hexagonal K2Cu (P6/mmm) by PET-OMAD-S (machine-learned potential) -> Hill shear modulus 3.95 GPa, E_VRH 10.70 GPa, c11 18.12 GPa, c12 16.97 GPa, c13 3.02 GPa, c33 27.44 GPa
cubic Ir7In (Fm-3m) by PET-OMAD-S (machine-learned potential) -> Hill shear modulus 188.2 GPa, E_VRH 464.5 GPa, c11 480.9 GPa, c12 196.6 GPa, c44 227.0 GPa, isotropic Poisson ratio (VRH) 0.234
hexagonal CoPtSi (P6_3/mmc) by SevenNet-l3i5 (machine-learned potential) -> Hill shear modulus 54.19 GPa, E_VRH 152.5 GPa, c11 361.3 GPa, c12 272.5 GPa, c13 222.3 GPa, c33 323.1 GPa
tetragonal Ta5WCo4 (P4/mmm) by MACE-MPA-0 (machine-learned potential) -> Hill shear modulus 50.16 GPa, E_VRH 139.7 GPa, c11 306.4 GPa, c12 236.9 GPa, c13 169.3 GPa, c33 243.3 GPa
orthorhombic AgCu4PtSn2 (Pmm2) by PET-OMat-S (machine-learned potential) -> Hill shear modulus 36.96 GPa, E_VRH 99.63 GPa, isotropic Poisson ratio (VRH) 0.348, vL (polycrystal) 3.877 km/s, S-wave velocity of the polycrystalline material 1.872 km/s, θD from the mean sound velocity 250.5 K
CuSnCl3 (Pm) by MACE-MPA-0 (machine-learned potential) -> Hill shear modulus 4.90 GPa, E_VRH 12.55 GPa, isotropic Poisson ratio (VRH) 0.279, vL (polycrystal) 2.241 km/s, S-wave velocity of the polycrystalline material 1.240 km/s, θD from the mean sound velocity 132.3 K
rhombohedral LuGaF6 (R-3) by DFT-PBEsol -> Hill shear modulus 23.56 GPa, E_VRH 41.61 GPa, c11 40.09 GPa, c12 -24.80 GPa, c13 10.10 GPa
SiSb4Se7 (P-3m1) by r2SCAN+rVV10 -> Hill shear modulus 24.80 GPa, E_VRH 61.15 GPa, c11 96.90 GPa, c12 25.31 GPa, c13 20.83 GPa
triclinic Ag2ZnBr2I2 (P1) by PET-OMat-S (machine-learned potential) -> Hill shear modulus 5.82 GPa, E_VRH 15.16 GPa, isotropic Poisson ratio (VRH) 0.302, vL (polycrystal) 2.076 km/s, S-wave velocity of the polycrystalline material 1.106 km/s, θD from the mean sound velocity 112.9 K
monoclinic CuNbO3 (C2/m) by DFT (r2SCAN) -> Hill shear modulus 27.02 GPa, E_VRH 69.73 GPa, isotropic Poisson ratio (VRH) 0.291, vL (polycrystal) 4.301 km/s, S-wave velocity of the polycrystalline material 2.337 km/s
Hf2NbGa2 (P4/mbm), on the lattice of Ta2NbGa2 by PET-OMat-S (machine-learned potential) -> Hill shear modulus 91.79 GPa, E_VRH 238.2 GPa, c11 311.8 GPa, c12 140.9 GPa, c13 156.2 GPa, c33 243.5 GPa
cubic GdGaO3 (Pm-3m) by MACE-MPA-0 (machine-learned potential) -> Hill shear modulus 87.14 GPa, E_VRH 226.0 GPa, c11 309.7 GPa, c12 123.3 GPa, c44 83.34 GPa, isotropic Poisson ratio (VRH) 0.297